Formula; Method; Remark; Electronic dielectric constant; Static dielectric constant (electronic + ionic)
amorphous 62.7SiO2·29.2ZnO·8.1La2O3; r2SCAN+rVV10; a learned potential made the glass; 2.85; 8.72
amorphous Si91Sr9 oxynitride with 60% N; r2SCAN+rVV10; a learned potential made the glass; 3.32; 7.53
amorphous 69.5ZrO2·15.8SiO2·5.3Al2O3·9.5TiO2; r2SCAN+rVV10; a learned potential made the glass; 4.13; 17.3
amorphous 32.5La2O3·30.5TiO2·21.2ZrO2·15.9HfO2; r2SCAN+rVV10; a learned potential made the glass; 4.49; 22.4
amorphous 52Al2O3·35B2O3·13P2O5; r2SCAN+rVV10; a learned potential made the glass; 2.40; 5.36
amorphous 52.7La2O3·47.3ZrO2; r2SCAN+rVV10; a learned potential made the glass; 4.31; 25.3
a-Hf0.37La0.31Al0.25Zr0.07O1.209N0.341; r2SCAN+rVV10; a learned potential made the glass; 4.55; 20.8
amorphous 29.9B2O3·40.3SiO2·29.9ZrO2; r2SCAN+rVV10; a learned potential made the glass; 2.70; 6.65
amorphous 26.5Nb2O5·52.9TiO2·20.6Ta2O5; r2SCAN+rVV10; a learned potential made the glass; 4.75; 23.6
amorphous 37In2O3·42.5SnO2·20.5ZrO2; r2SCAN+rVV10; a learned potential made the glass; 4.38; 17.4
a-Hf0.74Si0.26O0.938N0.708; r2SCAN+rVV10; a learned potential made the glass; 5.05; 18.6
amorphous 22.1Ga2O3·20.7In2O3·30SnO2·27.1ZnO; r2SCAN+rVV10; a learned potential made the glass; 4.14; 13.7